Calculations on a sheet of Fe2STe (+4.8% uniaxial strain in its plane, at right angles to a shortest lattice vector) with GGA-PBEsol (remark: doubtful) yield a resulting in-plane strain in the transverse direction of -1.250 %.
Calculations on a sheet of MoTe2 (+6% uniaxial strain along a shortest lattice vector) with GGA-PBE yield a resulting in-plane strain in the transverse direction of -1.513 %.